Computed values

Rh on the Pb site in galena (lead sulphide) (space group Fm-3m) was studied in r²SCAN+rVV10, where its closest rhodium–sulfur distance, charge state -3 equals 2.38 Å and its off-center displacement of Rh (charge state -3) equals 1.51 Å.